First-principles data

[r²SCAN] excess Ni atom dissolved in methylated organosilicate (SiCOH), one –CH3 per Si, q = 0, average of the lowest-energy sites of the cells (remark: not checked against measurements; the glass is a bond-switching model): solution energy (against bulk Ni) = 2.80 eV, solution energy (against a free Ni atom) = -1.79 eV